First-principles data

crystal & symmetry & system & functional & remark & result \\
\hline
BiSb2GaSe6 & - & neutral Se-on-Sb antisite defect (6-fold site) in a sheet, 20-atom cell & GAM & doubtful & workfunction 5.34 eV \\
Zr2Ge & I4/mcm & - & r2SCAN & - & electronic DOS in a window of about ±0.4 eV centered on the Fermi energy 0.516 states/eV per atom \\
AgLiCl2 & P-4m2 & neutral interstitial Ar, 32-atom cell & HSE06 & - & largest displacement of a host atom 1.748 angstrom \\
CoBaO2 & P3_121 & (10-10) slab, 6.6 Å film & GAM & - & IP 2.65 eV \\